We ran r2SCAN+rVV10//rev-vdW-DF2 on solid Mo(C9H14Si)2 (C9H14Si has SMILES C[Si](C)(C)c1ccccc1) (molecular crystal, space group P212121, 4 formula units per primitive cell, hypothetical packing copied from the Cr analogue) (remark: the same calculation in rev-vdW-DF2 missed its lab check on differences between like compounds) and found that its E_sub (no ZPE or thermal corrections) is 131.0 kJ/mol and its estimated sublimation enthalpy ΔH_sub at 298 K (static ΔE_sub − 2RT) is 126.1 kJ/mol.

When an In atom (neighbours O at 2.12, 2.13, 2.18, 2.55 and 2.57 Å; H at 1.77 Å; nearest metal Ga at 3.31 Å; 1.77 Å from the defect) at an O vacancy holding one H (charge 0; as H on metal; the missing O was bonded to 1 In, 1 Ga and 2 Zn; nearest metals Ga at 1.8 Å, Zn at 2.1 Å, In at 2.4 Å, Zn at 2.5 Å and Ga at 3.5 Å) in amorphous InGaZnO4 generated with a cooling rate of 3 K/ps is calculated with LAK on r2SCAN geometries (remark: a learned potential made the glass; it may ionize in a larger cell; this form is never the stable one in HSE06), the s-channel spin population in the atom's projector augmented-wave sphere is 0.007 electrons, the p component of the local spin magnetization in the PAW sphere is 0.008 electrons and the d component of the site-projected spin magnetisation (PAW sphere) is 0.002 electrons.

We ran r²SCAN on an O atom (neighbours Zn at 2.05 Å (which has 4 O), In at 2.16 Å (5 O), In at 2.28 Å (5 O), In at 2.38 Å (5 O); 2.35 Å from the defect) with the most spin in its sphere at interstitial H (charge 0; as H on metal; nearest metals Zn at 1.7 Å, In at 2.0 Å, Zn at 3.1 Å, In at 3.2 Å and Ga at 3.3 Å) in amorphous In-Ga-Zn oxide (In:Ga:Zn = 2:1:2) (remark: a learned potential made the glass; the structure isn't a minimum in HSE06; this form is never the stable one in HSE06) and found that its isotropic ¹⁷O hyperfine constant a_iso is -34.0 MHz, its oxygen-17 principal hyperfine parameter A of smallest magnitude is -1.0 MHz, its intermediate-magnitude principal value of the ¹⁷O hyperfine tensor is -1.0 MHz and its ¹⁷O hyperfine principal value (largest in magnitude) is -99.0 MHz.

We ran PBE0-D3(BJ)//ωB97X-D3(BJ) on the gas-phase dissociative electron attachment e⁻ + InMe(AsH3) → In(AsH3)⁻ + CH3 (remark: not checked against measurements) and found that its thermodynamic energy threshold E_thr at 0 K is 1.68 eV.

We ran rev-vdW-DF2 on an ordered monolayer of the sulfonic acid C18H38O3S (R-SO3H → RSO3* + H*, R = octadecyl, H* on a surface anion) on bare monoclinic HfO2(-111) (2.29 molecules per nm², 1 per cell) (remark: not checked against measurements) and found that its monolayer formation energy per molecule from the uncoated substrate and the vapor (negative values favorable) is -4.60 eV and its reaction energy per unit area relative to the uncoated surface and gas-phase molecules (negative = favorable) is -10.5 eV/nm².

We ran HSE06 on r2SCAN geometries on a Ga atom (bonded to 5 O; to 4 O without the defect; 2.58 Å from the defect) at interstitial H (charge -1; as a hydroxyl; nearest metals Ga at 2.4 Å, Zn at 2.4 Å, Ga at 2.6 Å, In at 2.8 Å and Zn at 2.9 Å) in amorphous multicomponent oxide with In, Ga and Zn cations in a mole ratio of 2:2:1 (remark: such values missed their lab check; a learned potential made the glass; it may ionize in a larger cell; metals trap two of the electrons, and in HSE06 such forms are almost never as stable as charge +1) and found that its ⁷¹Ga C_Q is -20.8 MHz.

We ran RPBE//r2SCAN+rVV10 on the etch step (*Ge)2(*SiH)GeH + HF(g) → (*Ge)2(*SiH)GeF + H2(g) (HF replacing H) on (100)-(2×1) Si0.5Ge0.5 with one H on each dimer atom (1.22 nm² surface cell) (remark: not checked against measurements; one random arrangement of the alloy) and found that its adsorption energy before reaction (negative if bound) is 0.03 eV, its reaction energy from the separated reactants to the separated products is -0.32 eV, its ΔE_rxn (separated reactants → adsorbed products, before desorption) is -0.27 eV and its E_des(product) is -0.04 eV.

We ran CCSD(T)//ωB97X-D3(BJ) on the gas-phase dissociative electron attachment e⁻ + CHBrI → CHI + Br⁻ (remark: not checked against measurements; a ground state's spin is unsure; spin-contaminated) and found that its thermodynamic energy threshold E_thr at 0 K is -0.27 eV.

When Ti(HN(CH3)2)(N(CH3)2)2Cp(NH) adsorbed on N/Ti-terminated TiN(100) is calculated with rev-vdW-DF2, the total net Bader charge summed over the adsorbate atoms is -0.95 e, the adsorption-induced work function shift Δφ for a surface area of 1.34 nm² per adsorbate is -0.21 eV and the maximum harmonic vibrational wavenumber of the adsorbate is 3424 cm-1.

When a phosphorus-on-boron substitution in cubic BAs [F-43m] (charge state +1, 1 unpaired electron, free-carrier scattering neglected, defect concentration 1 × 10²⁰ cm⁻³, T = 300 K, RTA) is calculated with r2SCAN + T-matrix and Boltzmann transport (remark: this method missed its lab check on dopants that give free carriers; leaves out scattering by the defect's spin or reorientation; rough, as its electronic state depends on the k-points), the upper cutoff frequency for 50% of the cumulative phonon thermal conductivity is 4.7 THz and the phonon MFP at 50% thermal conductivity accumulation is 150 nm.

We ran PBEsol on wurtzite AlN with Ca on 16.7% of the cation sites and Si on 16.7% of the cation sites ((0001) film at +3% biaxial strain, one quasi-random Al32Ca8Si8N48 cell, single domain) (remark: not checked against measurements) and found that its stiffness coefficient C11 is 250 GPa, its stiffness coefficient C12 is 92 GPa, its stiffness coefficient C13 is 97 GPa, its stiffness coefficient C33 is 225 GPa and its stiffness coefficient C44 is 96 GPa.

We ran RPBE//rev-vdW-DF2 on dissociation of adsorbed cyclo[C(CH2CH3)CH2CH2CH2CH] into cyclo[C(CH2CH3)CH2CH2CHCH]* and H* on Rh(211) (remark: not checked against measurements) and found that its reaction energy relative to isolated adsorbed species, without coadsorbate interactions is -0.18 eV.

When regular O atom near the a-HfO2/a-InGaZnO4 interface (3.1 Å into the amorphous HfO2 from interface 1, total charge +1, reaction: O-H → H on another O, sought towards the channel's middle) is calculated with r2SCAN + harmonic transition-state theory (remark: one path at one site in one model; only H's modes are counted; no tunnelling; not checked against measurements), the reverse H/D kinetic isotope effect at 125 °C is 3.8 and the reverse H/D kinetic isotope effect at 400 °C is 2.4.

When polar orthorhombic HfO2 (space group Pca2_1) with 12.5% of the cations replaced by Ta and 6.25% of the anions replaced by N (cell relaxed to zero stress, single Hf28Ta4O60N4 SQS, all units switched together through Pbcm, oxygen penetrating the cation planes) is calculated with r2SCAN+rVV10 (remark: not checked against measurements), the barrier height for polarization switching is 150.8 meV per formula unit, the energy offset of the reversed-polarization state from the starting state, without dopant migration is 4.1 meV per formula unit and the P_s along c (ΔP/2) is 67.8 μC/cm².

When Ba-doped tetragonal (P42/nmc) Hf0.5Zr0.5O2 with Ba on 6.25% of cation sites and compensating vacancies on 3.12% of O sites (coherent with the (111) plane of the polar phase at +2% biaxial strain, in its own most stable orientation, one SQS supercell (Hf15Zr15Ba2O62)) is calculated with r2SCAN+rVV10 (remark: the tetragonal cell is distorted, and is tetragonal only on average), the average Born effective charge of Ba is 2.84 e, the average Born effective charge of Hf is 5.23 e, the average Born effective charge of Zr is 5.29 e and the average Born effective charge of O is -2.64 e.

When an O atom (bonded to 2 In and 1 Zn at 1.93 to 2.13 Å) in amorphous In-Zn mixed oxide with a molar In-to-Zn ratio of 5:1 (quenched, defect-free, sample ID 1) is calculated with r²SCAN (remark: such values missed their lab check; a learned potential made the glass), the ¹⁷O NMR quadrupolar coupling parameter C_Q is 4.92 MHz and the η (EFG) is 0.46.

When thermal ALD of Mo on Mo(110) from Mo(PhEt)2, then NH3, then H2 (doses: 10 Pa for 2 s then 100 Pa for 10 s then 100 Pa for 10 s, with 5 s purges, PhEt: ethylbenzene) is calculated with a mean-field microkinetic model on r2SCAN+rVV10//rev-vdW-DF2 (worse than guessing on published processes) (remark: this model missed its lab check; the model has no sink for the precursor's carbon, so any that stays limits growth; no growth of Mo, with solid MoC favoured; that may be false, as this functional puts deposition too far uphill; not yet steady), the net areal density of Mo atoms added per cycle at 300 °C is 0.00 atoms/nm² and the net areal density of Mo atoms added per cycle at 400 °C is 0.0062 atoms/nm².

When the band of the twist of CH2 bonded to two C (one mode per cell) at the reacting site after the step N-H* + Si(nPr)Cl3 → N-Si(nPr)Cl2* + HCl on β-Si3N4(0001) with 6.0 NH2 and 6.0 NH per nm² (1.5 nm² cell) is calculated with PBEsol (remark: such values missed their lab check in r2SCAN+rVV10; the product may have lower forms), the harmonic wavenumber is 1275 cm-1.

We ran r²SCAN on interstitial H in amorphous In-Ga-Zn oxide (In:Ga:Zn = 1:2:1) (charge 0, with H bonded to Zn at 1.78 Å, Ga at 2.19 Å, and 2.11 Å from the nearest O) (remark: a learned potential made the glass) and found that its H Bader charge is -0.12 e.

When a two-atom system of uncharged Br and Ir in free space (pair potential normalized to the Coulomb repulsion of the bare nuclei, lowest electronic state obtained) is calculated with scalar-relativistic r2SCAN (remark: not checked against measurements), the Coulomb screening factor for atoms 0.8 Å apart is 0.0116, the Coulomb screening factor for atoms 0.9 Å apart is 0.00804 and the Coulomb screening factor for atoms 1 Å apart is 0.00556.

We ran r2SCAN on r2SCAN+rVV10 geometries on an F atom (in F4HMoO; bonded to Mo) of the adsorbed product of the step O-MoF5* + H2O → O-MoF4(OH)* + HF (earlier: MoF6 binds at O-H and loses F as HF) on hydroxylated α-Al2O3(0001) surface with 15.3 bridging OH groups per nm² (surface coverage 0.73 nm⁻²) (remark: the product may have lower forms; less sure, as electrons probably drifted into a level that the hole pulls down) and found that its final-state Bader charge of F, including the core-hole charge is 0.04 e and its increase in the adsorbate's Bader electron population with the core hole (an overestimate of the charge transfer) is 0.40.

We ran rev-vdW-DF2 on the reaction MoI* → Mo* + I* on Mo/N-terminated β-Mo2N(001) (remark: this method puts whole depositions too far uphill) and found that its reaction energy relative to isolated adsorbed species, without coadsorbate interactions is -0.14 eV.

We ran B2GP-PLYP-D3(BJ)//ωB97X-D3(BJ) on electron ionization of gaseous MoCl(CO) with neutral loss of MoCl to leave CO⁺ and 2 free electrons (remark: not checked against measurements) and found that its thermodynamic energy threshold E_thr at 0 K is 15.50 eV.

We ran ωB97X-D3(BJ) on gaseous GaH(NMe2)⁺ (singlet, cation of: (dimethylamido)hydridogallium) and found that its ZPE is 2.448 eV.

We ran PBEsol ΔSCF on HSE06 geometries on an added Cl atom (bonded to 1 Si at 2.02 Å; 4.0 Å into the amorphous SiO2 from the interface) at an O dangling bond (backed by one Si) with Cl in place of the O (charge 0; 4.0 Å into the amorphous SiO2 from the interface) in a stack of SiO2 on (001)-oriented Si (remark: atoms' shifts narrowly missed their lab check; one small model of the interface) and found that its Cl 2p3/2 core-level binding energy referenced to the Si VBM, calibrated against one measured line is 199.97 eV.

We ran rev-vdW-DF2 on an ordered monolayer of the aminosilane C15H35NOSi (O-H* + R-SiMe2(NMe2) → O-SiMe2R* + HNMe2, R = 11-hydroxyundecyl) on α-quartz SiO2(0001) with 9.7 geminal silanols per nm² (1.95 molecules per nm², 2 per cell) and found that its tail gauche bond count is 0 per cell, its average number of bonds anchoring the adsorbate to the surface is 1 per molecule and its average Si(molecule)–O(surface) bond distance is 1.70 Å.

We ran LDA on a bilayer of α-In2Se3 (fourfold side down) sliding from AbBcA BaAcB to AbBcA CbBaC stacking (anion positions in capital letters, lowest atomic plane first) (remark: not checked against measurements; rough, as the gap is nearly or fully closed; a layer's own planes slip at some shifts, so it may keep its form only by symmetry; a change to the β form may be easier than sliding) and found that its sliding barrier (out of AbBcA CbBaC stacking) is 23.95 meV per unit cell, its sliding barrier per area (out of AbBcA CbBaC stacking) is 1.745 meV/Å² and its sliding barrier (out of AbBcA BaAcB stacking) is 22.55 meV per unit cell.

We ran r2SCAN+rVV10 on t-HfO2 (space group P42/nmc) co-doped with 6.25% Y and 3.12% Si on cation sites plus 1.56% compensating V_O per O site (no applied stress, one SQS realization with cell contents Hf29Y2SiO63) and found that its mean net Bader charge of Y is 2.27 e, its mean net Bader charge of Hf is 2.74 e, its mean net Bader charge of Si is 3.30 e and its mean net Bader charge of O is -1.38 e.

We ran HSE06 on wurtzite Al0.67Sc0.33N doped with 50% Ga on the cation sites (no applied stress, one SQS realization with cell contents Ga24Sc16Al8N48) (remark: this method missed its lab check) and found that its calculated electronic band gap (counting any defect levels) is 4.00 eV.

When an O atom (in C3H9GeO3; bonded to C and Ge, and to Cu of the surface; one of 2 alike) of reacted Ge(OMe)4 (split into C3H9GeO3 (on Cu) and CH3O (on Cu)) on bare (111)-oriented copper surface (surface coverage 1.14 nm⁻²) is calculated with r2SCAN ΔSCF on r2SCAN+rVV10 geometries (remark: not checked against measurements; other products may be lower), the core-level O 1s binding-energy shift (relative to O bonded to C and Ge in gaseous Ge(OMe)4, after adding the adsorbate-free surface's work function) is -1.59 eV, the initial-state part of the O 1s shift (relative to O bonded to C and Ge in gaseous Ge(OMe)4, after adding the adsorbate-free surface's work function) is 1.01 eV and the final-state (screening) part of the O 1s shift (relative to O bonded to C and Ge in gaseous Ge(OMe)4, after adding the adsorbate-free surface's work function) is -2.60 eV.

When H2 on Al-terminated RuAl(100) with 14.9 F atoms per nm² preadsorbed (surface cell area 1.07 nm²) is calculated with optB88-vdW//rev-vdW-DF2 (remark: the same calculation in rev-vdW-DF2 missed its lab check on clean surfaces; the surface itself rearranges), the adsorbate binding energy (negative = attractive) is -0.08 eV and the weakening of adsorption relative to the clean surface (positive if weaker) is -0.02 eV.

When the reaction of AlH(CH3)2 with HI to form AlH(CH3)I and CH4 in the gas phase is calculated with transition-state theory with Eckart tunneling on r2SCAN-D4//ωB97X-D3(BJ) (remark: the same calculation in ωB97M-V missed its lab check on rates), the log₁₀ of the rate coefficient in cm³ molecule⁻¹ s⁻¹ at 100 °C in the high-pressure limit is -11.8, the log₁₀ of the rate coefficient in cm³ molecule⁻¹ s⁻¹ at 200 °C in the high-pressure limit is -12.0, the log₁₀ of the rate coefficient in cm³ molecule⁻¹ s⁻¹ at 300 °C in the high-pressure limit is -12.1 and the log₁₀ of the rate coefficient in cm³ molecule⁻¹ s⁻¹ at 400 °C in the high-pressure limit is -12.1.